First-principles data

- 3-cation-layer free-standing (100) slab of α-PbO2-structured SnO2 (Pbcn), indexed on a 4.7 × 5.7 × 5.2 Å cell, bare: r²SCAN+rVV10 (remark: this method missed its lab check) interlayer relaxation between cation layers 1 and 2 relative to the bulk (numbered from the surface, averaged over both faces) -1.4 %
- a free-standing (110) film of 10 cation layers cut from rock salt (Fm-3m) AlN, 2×2 cell, with 5 H2O taken up on each face per 46 Å² cell: r²SCAN+rVV10 (remark: not checked against measurements) interlayer relaxation between cation layers 1 and 2 relative to the bulk (numbered from the surface, averaged over both faces) 1.2 %, interlayer relaxation between cation layers 2 and 3 relative to the bulk (numbered from the surface, averaged over both faces) -0.1 %, interlayer relaxation between cation layers 3 and 4 relative to the bulk (numbered from the surface, averaged over both faces) 0.2 %, interlayer relaxation between cation layers 4 and 5 relative to the bulk (numbered from the surface, averaged over both faces) -0.1 %, interlayer relaxation between cation layers 5 and 6 relative to the bulk (numbered from the surface, averaged over both faces) 0.1 %
- a free-standing (010) film of 6 cation layers cut from polar orthorhombic (Pca21) HfO2, polar axis c, with 1 NH3 taken up on each face per 26 Å² cell: r²SCAN+rVV10 (remark: not checked against measurements) interlayer relaxation between cation layers 1 and 2 relative to the bulk (numbered from the surface, averaged over both faces) -2.9 %, interlayer relaxation between cation layers 2 and 3 relative to the bulk (numbered from the surface, averaged over both faces) 0.2 %, interlayer relaxation between cation layers 3 and 4 relative to the bulk (numbered from the surface, averaged over both faces) -0.6 %